Computed values

At the PBEsol level, O6ScSn2Ta (space group Amm2, orthorhombic) shows a hole mass (harmonic mean over directions) of 0.546 m_e. According to PBE+D3(BJ), MoSeTe (space group P-6m2, hexagonal) (+1.5% biaxial strain parallel to (0001), zero out-of-plane strain) has a hole mass (harmonic mean over directions) of 0.977 m_e, an energy relative to the unstrained cell of 5.357 meV/atom and a mean in-plane stress, positive in tension of 2.757 GPa.